| crystal | case | theory | remark | result |
|---|---|---|---|---|
| Si vacancy with added H near the interface of SiO2 on 4H-SiC(11-20) | 2.3 Å from interface 1, 4H-SiC side | HISS | one site in one model; not checked against measurements | hydrogen binding energy (positive when bound, relative to the free atom) for a charge-conserving reaction at q = -2 4.38 eV; hydrogen binding energy (positive when bound, relative to the free atom) for a charge-conserving reaction at q = -3 4.43 eV; E$_b$ vs. free H atom (E$_F$ = E$_c$ of 4H-SiC, > 0 if bound) 4.43 eV |
| α-cristobalite SiO2(101) with 4.9 single silanols per nm², after adding 2.5 HCl per nm² | one impact of a neutral 50 eV Ar atom, incident along the normal, aimed at a point 0.1 Å from the highest Si atom, on a line that passes 1.16 Å from H 0.5 Å above the top and 0.81 Å from O 0.1 Å below the top, slab at 0 K, depths below the host's highest atom, negative above it | r2SCAN molecular dynamics | one trajectory, not a mean | projectile d$_{NN}$ (t = 0.8 fs) 3.59 Å; projectile d$_{NN}$ (t = 5 fs) 2.98 Å; projectile d$_{NN}$ (t = 9.2 fs) 2.40 Å; projectile d$_{NN}$ (t = 13.4 fs) 1.89 Å; projectile d$_{NN}$ (t = 17.6 fs) 1.66 Å; projectile d$_{NN}$ (t = 20.3 fs) 1.54 Å |
| Rh in place of one Si atom 4.6 Å below the Si/Ti-terminated C54-TiSi2(131) surface | axes a < b < c | BEEF-vdW on rescaled rev-vdW-DF2 geometries | the same calculation in rev-vdW-DF2 missed its lab check on pure metals | reaction energy ΔE for host + Rh(s) → Rh-substituted host + Si(s) 1.00 eV |
| ZB InP | migration of the Pd interstitial, path: the lowest for long-range travel, charge 0 | r2SCAN | this method missed its lab check | migration volume (positive if pressure raises the barrier) 0.5 Å^3; strain derivative of the migration barrier for biaxial strain in the (001) plane (tensile positive), minimum over orientations -4 meV/%; maximum ∂E$_m$/∂ε$_{biax}$ over orientations, (001) plane, tensile strain positive -1 meV/%; lower limit over orientations of the slope of hopping barrier versus tensile strain, uniaxial loading along [110] -22 meV/%; max. dE_m/dε over orientations (uniaxial stress ∥ [110], tensile ε > 0) 18 meV/% |
| GaN(10-10), with one F on each top Ga and one H on each top N | surface F atom (bonded to Ga, and to Hf of the adsorbate; 0.2 Å above the adsorbate-free surface's top heavy atom; one of 2 alike) beside reacted Hf(NMe2)4 (turned into C8H25HfN4 (with H from the slab, on F)), coverage 1.01 × 10¹⁴ cm⁻² | r2SCAN+rVV10 | other products may be lower | d_F-Ga 1.84 Å; d(F–Hf_ads) 2.24 Å |
| monoclinic HfO$_2$ | Ta$_{Hf}$–N$_{O}$, on O bonded to 4 Hf at 2.20 Å on average, magnetization 1 μB per cell at charge -1 and 2 μB per cell at charge -2 | DD-r2SCAN | the pair isn't bound at some charges; such barriers missed their lab check, and real ones can be far lower | E$_b$,n (classical, CC diagram, q = -1 before capture) 0.01 eV; Marcus electron-capture barrier, q = -1 0.01 eV |
| LaCl$_3$(10-10) surface | reaction LaH* + 2 Cl* → La vacancy + LaHCl2(g) at a top La atom (originally bonded to 8 Cl), 1.96 nm² supercell | RPBE//r2SCAN+rVV10 | not checked against measurements | desorption energy (E$_{des}$) of the etch product 2.78 eV |
| H-terminated Ge(001)-(2×1) except at the reaction site | reaction PHC(CH3)3* → PH2* + CH2C(CH3)2(g) (β-hydride elimination; the group's β H atom goes to the P atom that bore the alkyl) at the two atoms of one dimer (Ge-PHC(CH3)3 and Ge-H), 2.56 nm² supercell | HSE06-D3(BJ)//r2SCAN+rVV10 | not checked against measurements | ΔE to the non-interacting products (reaction energy) 1.32 eV; reaction energy, final state = products on the surface before desorption 1.05 eV; desorption energy of the gas-phase product 0.27 eV |
| MoCl$_5$ adsorbed on the CH$_3$-precovered Si-terminated Mo$_3$Si(110) surface (5.9 CH$_3$/nm²) | supercell area of 1.35 nm² | r2SCAN+rVV10//rev-vdW-DF2 | the same calculation in rev-vdW-DF2 missed its lab check on clean surfaces; the layer rearranges into a higher form than its reference, and a lower one may exist; it may split as it lands | adsorption energy relative to that on the clean surface (positive = destabilized) 1.19 eV |
| amorphous In-Ga-Zn-O (In:Ga:Zn = 4:2:3) | O atom (bonded to 3 In and 1 Zn; 3.01 Å from the defect) at an O vacancy with one H 3.4 Å away (charge -1; as H on metal; the missing O was bonded to 1 In, 1 Ga and 2 Zn; the metals nearest to the vacant site are In at 1.4 Å, In at 2.1 Å, In at 2.1 Å, Zn at 3.0 Å and Ga at 3.4 Å) | r2SCAN | such values missed their lab check; a learned potential made the glass; metals trap two of the electrons, and in HSE06 such forms are almost never as stable as charge +1 | ¹⁷O quadrupole coupling constant (C_Q) 1.97 MHz; quadrupolar asymmetry parameter η$_Q$ 0.62 |
| cubic diamond (C) | Mg$_{C}$–Ge$_{C}$, charge -1, spin 1/2, about Cs symmetry, nucleus: Mg with 9 C at 1.81 to 2.22 Å and 1 Ge at 2.25 Å, part of the defect, 1.81 Å from the atom with the most spin | r2SCAN on HSE06 geometries | the isotropic part lacks core polarization | ²⁵Mg isotropic hyperfine coupling constant 4.33 MHz; axial component b of the ²⁵Mg hyperfine tensor (A$_∥$ = A$_{iso}$ + 2b) -1.77 MHz |
| dissociation of adsorbed Si$_3$H$_8$ to adsorbed SiH$_3$SiH$_2$ and SiH$_3$ on Si-terminated HfSi(210) (lattice constants b < c < a) | - | harmonic transition-state theory on optB88-vdW//rev-vdW-DF2 | the same calculation in rev-vdW-DF2 missed its lab check on barriers | log10 of the reactive uptake coefficient per gas-surface collision at T = 300 °C 0.0 |
| unmodified β-Ga$_2$O$_3$(010) surface | reaction GaCl3(PEt3)* + 3 H* (on O) → Ga vacancy holding 3 H + GaCl3(PEt3)(g) at a top Ga atom (originally bonded to 3 O), 1.37 nm² supercell | ωB97M-V//r2SCAN+rVV10 | not checked against measurements; a state may be metastable; the surface is metastable, as it has a lower form | desorption energy (E$_{des}$) of the etch product 3.23 eV |
| amorphous In-Ga-Zn oxide (In:Ga:Zn = 3:2:1) | H atom (neighbours Zn at 1.69 Å (which has 5 O), Ga at 1.77 Å (4 O); nearest O at 2.34 and 2.58 Å) at an O vacancy holding one H (charge -1; as H on metal; the missing O was bonded to 1 In, 2 Ga and 1 Zn; nearest metals Ga at 1.8 Å, In at 1.9 Å, Ga at 2.3 Å, Zn at 2.3 Å and Ga at 3.5 Å) | LAK on r2SCAN geometries | such values missed their lab check, which had only other elements; a learned potential made the glass; metals trap two of the electrons, and in HSE06 such forms are almost never as stable as charge +1 | ²H QCC (C_Q) 0.066 MHz; quadrupolar asymmetry parameter η$_Q$ 0.16 |
| reaction Mo(C6H6)* → Mo* + C6H6* on Mo/Si-terminated tetragonal MoSi2(110) | - | harmonic transition-state theory on rev-vdW-DF2 | this method missed its lab check on barriers | base-10 logarithm of the forward reaction rate constant in s⁻¹ at 200 °C -7.6; base-10 logarithm of the forward reaction rate constant in s⁻¹ at 300 °C -3.9; base-10 logarithm of the forward reaction rate constant in s⁻¹ at 400 °C -1.3; log10 of the reverse rate coefficient in s⁻¹ per surface site at 300 °C, for unit coverages of the reacting species 10.3 |
| near-interfacial V_O defect with one F atom added, a-Hf$_{0.5}$Zr$_{0.5}$O$_2$ on a-SiO$_2$ | z = 1.2 Å into amorphous Hf$_{0.5}$Zr$_{0.5}$O$_2$, with z = 0 at interface 1 | r2SCAN | one site in one model; a nearby site is lower; a lower state of another sort isn't counted; a lower structure may be missing; not checked against measurements | E$_b$(F) at E$_F$ = E$_V$ of a-Hf$_{0.5}$Zr$_{0.5}$O$_2$ (vs. free F atom, E$_b$ > 0 means bound) 3.81 eV; detachment energy of fluorine as a free atom when the Fermi level lies at midgap of amorphous Hf$_{0.5}$Zr$_{0.5}$O$_2$ 5.92 eV |